We ran optB88-vdW on triclinic C₁₂H₁₆Cl₂AuN₄O₂ (No. 2) (remark: doubtful: the average over energy may be far from the value at the Fermi level itself, and can even change the other way) and found that its DOS within ~0.4 eV of EF is 0.074 states/eV per atom.